the insertion reaction of CF(OH) with the H3Si–SiH3 σ bond was studied in CCSD(T) at the basis limit, where its energy of the insertion transition state relative to the free reactants equals 66.84 kJ/mol, its reaction energy E_rxn equals -162.25 kJ/mol and its singlet-triplet energy difference of the attacking reactant equals 242.77 kJ/mol.
the insertion of CHF into H3C-SiH2SiH3 was studied in OrbMol (a learned potential, on PBE0 structures), where its energy of the insertion transition state relative to the free reactants equals 15.97 kJ/mol, its reaction energy E_rxn equals -326.88 kJ/mol and its singlet-triplet energy difference of the attacking reactant equals 65.71 kJ/mol.
the insertion of SiH2 into H3Si-SiH2CH3 was studied in OrbMol (a learned potential, on PBE0 structures), where its energy of the insertion transition state relative to the free reactants equals 0.58 kJ/mol, its reaction energy E_rxn equals -220.82 kJ/mol and its singlet-triplet energy difference of the attacking reactant equals 95.86 kJ/mol.
Within MP2 (PySCF), the insertion reaction of B(OH) with the H3C–GeH3 σ bond is found to have an energy of the insertion transition state relative to the free reactants of 138.61 kJ/mol, a reaction energy E_rxn of -243.33 kJ/mol and a singlet-triplet energy difference of the attacking reactant of 270.87 kJ/mol.